DFT results

DFT-PBEsol gives Na2HgGeO4 (Pmm2, no. 25) a lattice constant a of 2.967 Å, a lattice constant b of 4.298 Å, a lattice constant c of 7.490 Å, a density of 6.664 g/cm³, a mean distance to the nearest neighbour of 2.095 Å and a shortest distance from Na to its first shell of neighbours of 2.166 Å.
DFT-PBE predicts that NbCrCSi (R3m) (at 6 GPa) has a lattice constant a of 2.969 Å, a lattice constant c of 19.14 Å, a density of 6.307 g/cm³, a mean distance to the nearest neighbour of 2.166 Å and a mean distance from the Nb site to its 3 nearest neighbours of 2.170 Å.
DFT-PBEsol gives Ba2ZrSnO6 (P4/mmm, no. 123) a lattice constant a of 4.166 Å, a lattice constant c of 8.260 Å, a density of 6.726 g/cm³, a mean distance to the nearest neighbour of 2.238 Å, a shortest distance from Zr to its first shell of neighbours of 2.083 Å and a longest distance from Zr to its first shell of neighbours of 2.083 Å.
DFT-PBE gives Mn3Fe3GaBi (P-6m2, no. 187) (uniaxial strain ε = -1% along [0001]) a lattice constant a of 5.448 Å, a lattice constant c of 4.196 Å, a density of 9.409 g/cm³, a mean distance to the nearest neighbour of 2.531 Å, a shortest distance from Ga to its first shell of neighbours of 2.686 Å and a longest distance from Ga to its first shell of neighbours of 2.730 Å.
DFT-PBE gives Sc4AlN5 (I4/mmm) (at 10 GPa) a lattice constant a of 3.106 Å, a lattice constant c of 21.76 Å, a density of 4.380 g/cm³, a mean distance to the nearest neighbour of 2.122 Å, a shortest distance from N to its first shell of neighbours of 2.052 Å and a longest distance from N to its first shell of neighbours of 2.269 Å.
DFT (r2SCAN) gives Li2BiNbO6 (P4/m, no. 83) a lattice constant a of 5.479 Å, a lattice constant c of 4.006 Å, a density of 5.685 g/cm³ and a mean distance to the nearest neighbour of 2.070 Å.
DFT-PBEsol gives Ti3Ta5C4 (P3m1, no. 156) (uniaxial strain ε = -1.5% along [0001]) a lattice constant a of 3.054 Å, a lattice constant c of 19.31 Å, a density of 11.67 g/cm³, a mean distance to the nearest neighbour of 2.271 Å, a shortest distance from Ta to its first shell of neighbours of 2.135 Å and a longest distance from Ta to its first shell of neighbours of 3.054 Å.
DFT-PBE predicts that RuCo4Si10 (I4/mmm, no. 139) has a lattice constant a of 3.777 Å, a lattice constant c of 27.88 Å, a density of 5.157 g/cm³ and a mean distance to the nearest neighbour of 2.325 Å.
DFT-PBEsol gives InBSb2 (P3m1) (at 4.5 GPa) a lattice constant a of 3.892 Å, a lattice constant c of 7.138 Å, a density of 6.545 g/cm³, a mean distance to the nearest neighbour of 2.382 Å, a shortest distance from Sb to its first shell of neighbours of 2.243 Å and a longest distance from Sb to its first shell of neighbours of 2.340 Å.
DFT-PBEsol predicts that TiSi (Cmmm) (-1% uniaxial strain along [001]) has a lattice constant a of 3.622 Å, a lattice constant b of 4.150 Å, a lattice constant c of 3.751 Å, a density of 4.475 g/cm³, a mean distance to the nearest neighbour of 2.607 Å and a shortest distance from Ti to its first shell of neighbours of 2.607 Å. Measurements on unstrained TiSi (orthorhombic, Pnma) find a density of 4.24 g/cm³.
DFT-PBE gives Ni9B2Si4 (I-42m) a lattice constant a of 8.619 Å and a lattice constant c of 4.184 Å.
DFT-PBE predicts that YNi4Si2 (P4_2/mnm, no. 136) has a lattice constant a of 7.211 Å and a lattice constant c of 3.623 Å.